Calculated properties

We ran HSE06 on near-interfacial V_O in an amorphous HfO2/In2O3 bilayer, both layers amorphous (1.6 Å into the amorphous In2O3 from interface 2, total charge 0, reaction: the O vacancy + H2 → 2 H on its cations) (remark: one path at one site in one model; may include a change elsewhere in the stack; not checked against measurements) and found that its transition-state energy relative to the isolated neutral site and gas-phase H2 is 1.78 eV and its final-state energy relative to the isolated neutral site and gas-phase H2 is 0.90 eV. We ran PBEsol on the Si–vacancy pair moving on the Co sublattice in hcp cobalt (No. 194) (path: the lowest for long-range travel within one plane) (remark: a rival form or path lies close; the same calculation in RPBE missed its lab check) and found that its migration volume (positive if pressure raises the barrier) is 1.3 Å³, its biaxial strain sensitivity of the activation energy for migration, (001) plane, tension positive is -42 meV/%, its smallest signed change in migration barrier per unit tensile strain over all orientations, uniaxial stress along [100] is -35 meV/% and its (∂Em/∂ε)_max over orientations, uniaxial stress along [100], tension positive is 34 meV/%.